Calculated properties

## gas-phase reaction In(tfac) → In + tfac, tfac: trifluoroacetylacetonato
a collision-limit estimate on CCSD(T)//PBE0-D3(BJ) results
remark: not checked against measurements; spin-orbit coupling is treated only roughly
log10 of an upper bound on the high-pressure rate constant in s⁻¹ (200 °C): -25.8
log10 of an upper bound on the high-pressure rate constant in s⁻¹ (300 °C): -18.4
log10 of an upper bound on the high-pressure rate constant in s⁻¹ (400 °C): -13.1

## gas-phase reaction Y(dmae)3 → Y(dmae)2 + dmae, dmae: 2-dimethylaminoethoxo
a collision-limit estimate on ωB97M-V//PBE0-D3(BJ) results
remark: not checked against measurements; the functionals disagree widely
log10 of an upper bound on the high-pressure rate constant in s⁻¹ (200 °C): -39.4
log10 of an upper bound on the high-pressure rate constant in s⁻¹ (300 °C): -28.8
log10 of an upper bound on the high-pressure rate constant in s⁻¹ (400 °C): -21.3

## gas-phase reaction ZnH(nPr) → ZnH + nPr
a collision-limit estimate on PBE0-D3(BJ) results
remark: not checked against measurements
log10 of an upper bound on the high-pressure rate constant in s⁻¹ (200 °C): -11.8
log10 of an upper bound on the high-pressure rate constant in s⁻¹ (300 °C): -6.6
log10 of an upper bound on the high-pressure rate constant in s⁻¹ (400 °C): -2.9

## gas-phase reaction [ZrCl4]2 → 2 ZrCl4
a collision-limit estimate on r2SCAN-D4//PBE0-D3(BJ) results
remark: not checked against measurements; at the collision or kT/h limit
log10 of an upper bound on the high-pressure rate constant in s⁻¹ (200 °C): 13.0

## the gas-phase reaction SbCl2(NiPr2) → SbCl2 + NiPr2
a collision-limit estimate on CCSD(T)//PBE0-D3(BJ) results
remark: not checked against measurements
log10 of an upper bound on the high-pressure rate constant in s⁻¹ (200 °C): -6.2
log10 of an upper bound on the high-pressure rate constant in s⁻¹ (300 °C): -1.6
log10 of an upper bound on the high-pressure rate constant in s⁻¹ (400 °C): 1.6

## the gas-phase reaction InBr3(OH2) → InBr3 + H2O
a collision-limit estimate on ωB97M-V//PBE0-D3(BJ) results
remark: not checked against measurements
log10 of an upper bound on the high-pressure rate constant in s⁻¹ (200 °C): 8.4
log10 of an upper bound on the high-pressure rate constant in s⁻¹ (300 °C): 9.8
log10 of an upper bound on the high-pressure rate constant in s⁻¹ (400 °C): 10.7

## gas-phase reaction GeF2(OH)2 → GeF2(OH) + OH
a collision-limit estimate on PBE0-D3(BJ) results
remark: not checked against measurements
log10 of an upper bound on the high-pressure rate constant in s⁻¹ (200 °C): -27.7
log10 of an upper bound on the high-pressure rate constant in s⁻¹ (300 °C): -19.7
log10 of an upper bound on the high-pressure rate constant in s⁻¹ (400 °C): -14.0

## gas-phase reaction TiF(OMe)3 → Ti(OMe)3 + F
a collision-limit estimate on ωB97M-V//PBE0-D3(BJ) results
remark: not checked against measurements
log10 of an upper bound on the high-pressure rate constant in s⁻¹ (200 °C): -41.8
log10 of an upper bound on the high-pressure rate constant in s⁻¹ (300 °C): -31.2
log10 of an upper bound on the high-pressure rate constant in s⁻¹ (400 °C): -23.7

## gas-phase reaction Y(guan)3 → Y(guan)2 + guan, guan: N,N'-diisopropyl-2-dimethylamidoguanidinato
a collision-limit estimate on PBE0-D3(BJ) results
remark: not checked against measurements; the functionals disagree widely
log10 of an upper bound on the high-pressure rate constant in s⁻¹ (200 °C): -30.3
log10 of an upper bound on the high-pressure rate constant in s⁻¹ (300 °C): -21.0
log10 of an upper bound on the high-pressure rate constant in s⁻¹ (400 °C): -14.4

## the gas-phase reaction HfCpCl3 → HfCl3 + Cp
a collision-limit estimate on CCSD(T)//PBE0-D3(BJ) results
remark: not checked against measurements
log10 of an upper bound on the high-pressure rate constant in s⁻¹ (200 °C): -27.5
log10 of an upper bound on the high-pressure rate constant in s⁻¹ (300 °C): -19.2
log10 of an upper bound on the high-pressure rate constant in s⁻¹ (400 °C): -13.3

## gas-phase reaction Sr(guan)2 → Sr(guan) + guan, guan: N,N'-diisopropyl-2-dimethylamidoguanidinato
a collision-limit estimate on PBE0-D3(BJ) results
remark: not checked against measurements
log10 of an upper bound on the high-pressure rate constant in s⁻¹ (200 °C): -20.5
log10 of an upper bound on the high-pressure rate constant in s⁻¹ (300 °C): -13.1
log10 of an upper bound on the high-pressure rate constant in s⁻¹ (400 °C): -8.0

## gas-phase reaction BiEt2 → BiEt + Et
a collision-limit estimate on CCSD(T)//PBE0-D3(BJ) results
remark: not checked against measurements
log10 of an upper bound on the high-pressure rate constant in s⁻¹ (200 °C): 2.3
log10 of an upper bound on the high-pressure rate constant in s⁻¹ (300 °C): 5.3
log10 of an upper bound on the high-pressure rate constant in s⁻¹ (400 °C): 7.4

## the gas-phase reaction [La(SMe)3]2 → 2 La(SMe)3
a collision-limit estimate on ωB97M(2)//PBE0-D3(BJ) results
remark: not checked against measurements
log10 of an upper bound on the high-pressure rate constant in s⁻¹ (200 °C): -12.9
log10 of an upper bound on the high-pressure rate constant in s⁻¹ (300 °C): -7.4
log10 of an upper bound on the high-pressure rate constant in s⁻¹ (400 °C): -3.5

## gas-phase reaction BCl(OH)2 → B(OH)2 + Cl
a collision-limit estimate on r2SCAN-D4//PBE0-D3(BJ) results
remark: not checked against measurements
log10 of an upper bound on the high-pressure rate constant in s⁻¹ (200 °C): -37.9
log10 of an upper bound on the high-pressure rate constant in s⁻¹ (300 °C): -28.3
log10 of an upper bound on the high-pressure rate constant in s⁻¹ (400 °C): -21.6

## gas-phase reaction AlCl2(NHtBu) → AlCl2 + NHtBu
a collision-limit estimate on PBE0-D3(BJ) results
remark: not checked against measurements
log10 of an upper bound on the high-pressure rate constant in s⁻¹ (200 °C): -24.0
log10 of an upper bound on the high-pressure rate constant in s⁻¹ (300 °C): -16.3
log10 of an upper bound on the high-pressure rate constant in s⁻¹ (400 °C): -10.9

## gas-phase reaction GeF4(NH3) → GeF4 + NH3
a collision-limit estimate on r2SCAN-D4//PBE0-D3(BJ) results
remark: not checked against measurements
log10 of an upper bound on the high-pressure rate constant in s⁻¹ (200 °C): 8.7
log10 of an upper bound on the high-pressure rate constant in s⁻¹ (300 °C): 10.1
log10 of an upper bound on the high-pressure rate constant in s⁻¹ (400 °C): 11.1

## the gas-phase reaction Os(PF3)5 → Os(PF3)4 + PF3
a collision-limit estimate on PBE0-D3(BJ) results
remark: not checked against measurements
log10 of an upper bound on the high-pressure rate constant in s⁻¹ (200 °C): -5.0
log10 of an upper bound on the high-pressure rate constant in s⁻¹ (300 °C): -0.7
log10 of an upper bound on the high-pressure rate constant in s⁻¹ (400 °C): 2.3

## the gas-phase reaction NbCl4(OMe) → NbCl4 + OMe
a collision-limit estimate on ωB97M-V//PBE0-D3(BJ) results
remark: not checked against measurements; unsure, as CCSD(T) disagrees
log10 of an upper bound on the high-pressure rate constant in s⁻¹ (200 °C): -14.5
log10 of an upper bound on the high-pressure rate constant in s⁻¹ (300 °C): -8.7
log10 of an upper bound on the high-pressure rate constant in s⁻¹ (400 °C): -4.7

## the gas-phase reaction V(O)H3 → V(O)H2 + H
a collision-limit estimate on ωB97M-V//PBE0-D3(BJ) results
remark: not checked against measurements
log10 of an upper bound on the high-pressure rate constant in s⁻¹ (200 °C): -5.0
log10 of an upper bound on the high-pressure rate constant in s⁻¹ (300 °C): -1.1
log10 of an upper bound on the high-pressure rate constant in s⁻¹ (400 °C): 1.6

## gas-phase reaction GeMe2(NMe2)2 → GeMe2(NMe2) + NMe2
a collision-limit estimate on ωB97M-V//PBE0-D3(BJ) results
remark: not checked against measurements
log10 of an upper bound on the high-pressure rate constant in s⁻¹ (200 °C): -13.4
log10 of an upper bound on the high-pressure rate constant in s⁻¹ (300 °C): -7.6
log10 of an upper bound on the high-pressure rate constant in s⁻¹ (400 °C): -3.5

## gas-phase reaction InCl2(Me-amd) → InCl(Me-amd) + Cl, Me-amd: N,N'-dimethylacetamidinato
a collision-limit estimate on CCSD(T)//PBE0-D3(BJ) results
remark: not checked against measurements
log10 of an upper bound on the high-pressure rate constant in s⁻¹ (200 °C): -26.1
log10 of an upper bound on the high-pressure rate constant in s⁻¹ (300 °C): -18.5
log10 of an upper bound on the high-pressure rate constant in s⁻¹ (400 °C): -13.2

## gas-phase reaction SiMe4 → SiMe3 + Me
a collision-limit estimate on ωB97M-V//PBE0-D3(BJ) results
remark: not checked against measurements
log10 of an upper bound on the high-pressure rate constant in s⁻¹ (200 °C): -24.5
log10 of an upper bound on the high-pressure rate constant in s⁻¹ (300 °C): -16.9
log10 of an upper bound on the high-pressure rate constant in s⁻¹ (400 °C): -11.6

## gas-phase reaction BMeCl2 → BMeCl + Cl
a collision-limit estimate on ωB97M-V//PBE0-D3(BJ) results
remark: not checked against measurements
log10 of an upper bound on the high-pressure rate constant in s⁻¹ (200 °C): -39.3
log10 of an upper bound on the high-pressure rate constant in s⁻¹ (300 °C): -29.4
log10 of an upper bound on the high-pressure rate constant in s⁻¹ (400 °C): -22.4